Simulation summary

## CsInVCl6 (P312), spins up-up-down-down
r²SCAN results
net magnetization: 0.00 μ_B/atom

## MoCo3B2 (P6/mmm, no. 191), in the unit cell of NbCo3B2
PBEsol+SOC results
remark: doubtful
net magnetization: 0.00 μ_B/atom